Calculated properties

ruthenium aluminide in No. 221, kink in the [1-11]-directed step bounding the (110) terrace, unreconstructed, obtained from the kinked (6 5 -2) and (10 7 -2) surfaces (d_kink = 8.6, 12.0 Å, L_terrace = 8.0, 8.9 Å), four-kink average / r2SCAN+rVV10 on rescaled PBEsol geometries (remark: this method missed its lab check; not converged with the slab's thickness or the k-mesh; run without spin, though a magnetic state lies lower; negative in at least one functional, perhaps from numerical error or the kinks' interaction; may include a rearrangement that the flat terrace's cell can't make) / kink formation energy Ek: 238 meV
Ta in Im-3m, kink in the step along [001] on the (110) surface, unreconstructed, from the vicinal (14 7 -1) surface with kinks 11.5 Å apart and terraces 7.0 Å wide / RPBE on rescaled PBEsol geometries (remark: the same calculation in r2SCAN+rVV10 missed its lab check) / kink formation energy Ek: 262 meV / average thermal kink spacing estimated at 25 °C for non-interacting kinks: 4300 nm / average thermal kink spacing estimated at 200 °C for non-interacting kinks: 100 nm / average thermal kink spacing estimated at 400 °C for non-interacting kinks: 15 nm